First-principles data

1. gas-phase reaction [NiBr2]2 → 2 NiBr2: a collision-limit estimate on r2SCAN-D4//PBE0-D3(BJ) (remark: not checked against measurements; a ground state's spin is unsure) upper bound on log10(k∞/s⁻¹) at 200 °C 3.3, upper bound on log10(k∞/s⁻¹) at 300 °C 5.7, upper bound on log10(k∞/s⁻¹) at 400 °C 7.4
2. the gas-phase reaction Ru(tfac)2 → Ru(tfac) + tfac, tfac: trifluoroacetylacetonato: a collision-limit estimate on ωB97M-V//PBE0-D3(BJ) (remark: not checked against measurements; a ground state's spin is unsure) upper bound on log10(k∞/s⁻¹) at 200 °C -26.6, upper bound on log10(k∞/s⁻¹) at 300 °C -18.2, upper bound on log10(k∞/s⁻¹) at 400 °C -12.3
3. gas-phase reaction Mg(acac)2(thf) → Mg(acac)2 + THF, acac: acetylacetonato, thf: tetrahydrofuran: a collision-limit estimate on ωB97M(2)//PBE0-D3(BJ) (remark: not checked against measurements) upper bound on log10(k∞/s⁻¹) at 200 °C 12.1
4. the gas-phase reaction NI3 → NI2 + I: a collision-limit estimate on ωB97M-V//PBE0-D3(BJ) (remark: not checked against measurements) upper bound on log10(k∞/s⁻¹) at 200 °C 6.9, upper bound on log10(k∞/s⁻¹) at 300 °C 8.6, upper bound on log10(k∞/s⁻¹) at 400 °C 9.8
5. gas-phase reaction SiF2(OH)2 → SiF(OH)2 + F: a collision-limit estimate on ωB97M(2)//PBE0-D3(BJ) (remark: not checked against measurements) upper bound on log10(k∞/s⁻¹) at 200 °C -57.4, upper bound on log10(k∞/s⁻¹) at 300 °C -44.4, upper bound on log10(k∞/s⁻¹) at 400 °C -35.2
6. gas-phase reaction WHF5 → WF5 + H: a collision-limit estimate on ωB97M-V//PBE0-D3(BJ) (remark: not checked against measurements) upper bound on log10(k∞/s⁻¹) at 200 °C -4.1, upper bound on log10(k∞/s⁻¹) at 300 °C -0.4, upper bound on log10(k∞/s⁻¹) at 400 °C 2.3
7. gas-phase reaction NbCl4(OEt) → NbCl4 + OEt: a collision-limit estimate on PBE0-D3(BJ) (remark: not checked against measurements) upper bound on log10(k∞/s⁻¹) at 200 °C -14.0, upper bound on log10(k∞/s⁻¹) at 300 °C -8.1, upper bound on log10(k∞/s⁻¹) at 400 °C -4.0
8. the gas-phase reaction La(NEt2)3 → La(NEt2)2 + NEt2: a collision-limit estimate on ωB97M-V//PBE0-D3(BJ) (remark: not checked against measurements) upper bound on log10(k∞/s⁻¹) at 200 °C -17.8, upper bound on log10(k∞/s⁻¹) at 300 °C -11.1, upper bound on log10(k∞/s⁻¹) at 400 °C -6.4
9. the gas-phase reaction Ta(OH)4 → Ta(OH)3 + OH: a collision-limit estimate on CCSD(T)//PBE0-D3(BJ) (remark: not checked against measurements) upper bound on log10(k∞/s⁻¹) at 200 °C -29.2, upper bound on log10(k∞/s⁻¹) at 300 °C -21.1, upper bound on log10(k∞/s⁻¹) at 400 °C -15.4
10. gas-phase reaction Si(NEtMe)(OMe)3 → Si(OMe)3 + NEtMe: a collision-limit estimate on ωB97M(2)//PBE0-D3(BJ) (remark: not checked against measurements) upper bound on log10(k∞/s⁻¹) at 200 °C -27.2, upper bound on log10(k∞/s⁻¹) at 300 °C -18.9, upper bound on log10(k∞/s⁻¹) at 400 °C -13.1
11. the gas-phase reaction [V(OH)4]2 → 2 V(OH)4: a collision-limit estimate on CCSD(T)//PBE0-D3(BJ) (remark: not checked against measurements; a ground state's spin is unsure) upper bound on log10(k∞/s⁻¹) at 200 °C 8.1, upper bound on log10(k∞/s⁻¹) at 300 °C 10.2, upper bound on log10(k∞/s⁻¹) at 400 °C 11.7
12. gas-phase reaction IrF → Ir + F: a collision-limit estimate on CCSD(T)//PBE0-D3(BJ) (remark: not checked against measurements; spin-orbit coupling is treated only roughly; the program warned about an electronic state) upper bound on log10(k∞/s⁻¹) at 200 °C -19.7, upper bound on log10(k∞/s⁻¹) at 300 °C -13.6, upper bound on log10(k∞/s⁻¹) at 400 °C -9.2
13. gas-phase reaction Ir(MeCp)(chd) → Ir(MeCp) + chd, chd: 1,3-cyclohexadiene: a collision-limit estimate on r2SCAN-D4//PBE0-D3(BJ) (remark: not checked against measurements) upper bound on log10(k∞/s⁻¹) at 200 °C -28.8, upper bound on log10(k∞/s⁻¹) at 300 °C -20.0, upper bound on log10(k∞/s⁻¹) at 400 °C -13.9
14. the gas-phase reaction AlMeCl2(NMe3) → AlMeCl2 + NMe3: a collision-limit estimate on CCSD(T)//PBE0-D3(BJ) (remark: not checked against measurements) upper bound on log10(k∞/s⁻¹) at 200 °C 1.3, upper bound on log10(k∞/s⁻¹) at 300 °C 4.3, upper bound on log10(k∞/s⁻¹) at 400 °C 6.4
15. gas-phase reaction Sn(EtCp)2 → Sn(EtCp) + EtCp: a collision-limit estimate on PBE0-D3(BJ) (remark: not checked against measurements) upper bound on log10(k∞/s⁻¹) at 200 °C -7.8, upper bound on log10(k∞/s⁻¹) at 300 °C -2.9, upper bound on log10(k∞/s⁻¹) at 400 °C 0.7
16. gas-phase reaction InMe2(iBu) → InMe2 + iBu: a collision-limit estimate on ωB97M(2)//PBE0-D3(BJ) (remark: not checked against measurements) upper bound on log10(k∞/s⁻¹) at 200 °C -8.7, upper bound on log10(k∞/s⁻¹) at 300 °C -3.7, upper bound on log10(k∞/s⁻¹) at 400 °C -0.2
17. gas-phase reaction Zr(NMe2)3(acac) → Zr(NMe2)3 + acac, acac: acetylacetonato: a collision-limit estimate on ωB97M-V//PBE0-D3(BJ) (remark: not checked against measurements) upper bound on log10(k∞/s⁻¹) at 200 °C -35.3, upper bound on log10(k∞/s⁻¹) at 300 °C -25.5, upper bound on log10(k∞/s⁻¹) at 400 °C -18.6
18. the gas-phase reaction [ZnH(OiPr)]2 → 2 ZnH(OiPr): a collision-limit estimate on ωB97M(2)//PBE0-D3(BJ) (remark: not checked against measurements) upper bound on log10(k∞/s⁻¹) at 200 °C -0.1, upper bound on log10(k∞/s⁻¹) at 300 °C 3.1, upper bound on log10(k∞/s⁻¹) at 400 °C 5.4
19. gas-phase reaction AlBr3(C2H4) → AlBr3 + C2H4: a collision-limit estimate on CCSD(T)//PBE0-D3(BJ) (remark: not checked against measurements) upper bound on log10(k∞/s⁻¹) at 200 °C 11.9, upper bound on log10(k∞/s⁻¹) at 300 °C 12.8
20. gas-phase reaction In(guan)3 → In(guan)2 + guan, guan: N,N'-diisopropyl-2-dimethylamidoguanidinato: a collision-limit estimate on ωB97M(2)//PBE0-D3(BJ) (remark: not checked against measurements) upper bound on log10(k∞/s⁻¹) at 200 °C -14.4, upper bound on log10(k∞/s⁻¹) at 300 °C -7.9, upper bound on log10(k∞/s⁻¹) at 400 °C -3.3
21. the gas-phase reaction Ge(NH2)2(NMe2)2 → Ge(NH2)2(NMe2) + NMe2: a collision-limit estimate on PBE0-D3(BJ) (remark: not checked against measurements) upper bound on log10(k∞/s⁻¹) at 200 °C -11.1, upper bound on log10(k∞/s⁻¹) at 300 °C -5.6, upper bound on log10(k∞/s⁻¹) at 400 °C -1.7
22. gas-phase reaction [ZrI4]2 → 2 ZrI4: a collision-limit estimate on ωB97M-V//PBE0-D3(BJ) (remark: not checked against measurements) upper bound on log10(k∞/s⁻¹) at 200 °C 12.9
23. the gas-phase reaction SiMe3(NHMe) → SiMe3 + NHMe: a collision-limit estimate on r2SCAN-D4//PBE0-D3(BJ) (remark: not checked against measurements) upper bound on log10(k∞/s⁻¹) at 200 °C -24.2, upper bound on log10(k∞/s⁻¹) at 300 °C -16.7, upper bound on log10(k∞/s⁻¹) at 400 °C -11.5
24. gas-phase reaction Ge(NMe2)3(OH) → Ge(NMe2)2(OH) + NMe2: a collision-limit estimate on CCSD(T)//PBE0-D3(BJ) (remark: not checked against measurements) upper bound on log10(k∞/s⁻¹) at 200 °C -15.0, upper bound on log10(k∞/s⁻¹) at 300 °C -8.8, upper bound on log10(k∞/s⁻¹) at 400 °C -4.5
25. gas-phase reaction Fe(C6H6)(chd) → Fe(C6H6) + chd, chd: 1,3-cyclohexadiene: a collision-limit estimate on ωB97M(2)//PBE0-D3(BJ) (remark: not checked against measurements; the functionals disagree widely; far from the other functionals) upper bound on log10(k∞/s⁻¹) at 200 °C -26.2, upper bound on log10(k∞/s⁻¹) at 300 °C -18.1, upper bound on log10(k∞/s⁻¹) at 400 °C -12.4
26. gas-phase reaction SeMe(OMe) → SeMe + OMe: a collision-limit estimate on CCSD(T)//PBE0-D3(BJ) (remark: not checked against measurements) upper bound on log10(k∞/s⁻¹) at 200 °C -6.8, upper bound on log10(k∞/s⁻¹) at 300 °C -2.5, upper bound on log10(k∞/s⁻¹) at 400 °C 0.5
27. the gas-phase reaction SiMe3(CH2tBu) → SiMe3 + CH2tBu: a collision-limit estimate on PBE0-D3(BJ) (remark: not checked against measurements) upper bound on log10(k∞/s⁻¹) at 200 °C -18.3, upper bound on log10(k∞/s⁻¹) at 300 °C -11.6, upper bound on log10(k∞/s⁻¹) at 400 °C -6.8
28. gas-phase reaction TiF2Cl2 → TiF2Cl + Cl: a collision-limit estimate on ωB97M(2)//PBE0-D3(BJ) (remark: not checked against measurements) upper bound on log10(k∞/s⁻¹) at 200 °C -25.1, upper bound on log10(k∞/s⁻¹) at 300 °C -17.7, upper bound on log10(k∞/s⁻¹) at 400 °C -12.6
29. gas-phase reaction SnH2(py) → SnH2 + pyridine, py: pyridine: a collision-limit estimate on PBE0-D3(BJ) (remark: not checked against measurements) upper bound on log10(k∞/s⁻¹) at 200 °C 6.2, upper bound on log10(k∞/s⁻¹) at 300 °C 8.1, upper bound on log10(k∞/s⁻¹) at 400 °C 9.4
30. gas-phase reaction Sr(dmp)2 → Sr(dmp) + dmp, dmp: 3-dimethylaminopropyl: a collision-limit estimate on CCSD(T)//PBE0-D3(BJ) (remark: not checked against measurements) upper bound on log10(k∞/s⁻¹) at 200 °C -7.6, upper bound on log10(k∞/s⁻¹) at 300 °C -2.6, upper bound on log10(k∞/s⁻¹) at 400 °C 0.9
31. gas-phase reaction BH2(NEtMe) → BH(NEtMe) + H: a collision-limit estimate on ωB97M(2)//PBE0-D3(BJ) (remark: not checked against measurements) upper bound on log10(k∞/s⁻¹) at 200 °C -32.3, upper bound on log10(k∞/s⁻¹) at 300 °C -23.7, upper bound on log10(k∞/s⁻¹) at 400 °C -17.7
32. the gas-phase reaction [CaBr2]2 → 2 CaBr2: a collision-limit estimate on CCSD(T)//PBE0-D3(BJ) (remark: not checked against measurements) upper bound on log10(k∞/s⁻¹) at 200 °C -5.5, upper bound on log10(k∞/s⁻¹) at 300 °C -1.5, upper bound on log10(k∞/s⁻¹) at 400 °C 1.3